Pt<sub>2</sub>Al<sub>3</sub> [P-3m1] | PBEsol+SOC | near-Fermi-level density of states (DOS, window half-width ≈ 0.2 eV) 0.178 states/eV per atom
1T-titanium disulfide, uniaxial [0001] strain of -1% | DFT-LDA | near-Fermi-level density of states (DOS, window half-width ≈ 0.2 eV) 0.224 states/eV per atom | Fermi-surface average of v<sub>F</sub> 3.811 10⁵ m/s | strain-induced change in total energy 0.405 meV/atom | uniaxial stress σ (positive in tension) -0.743 GPa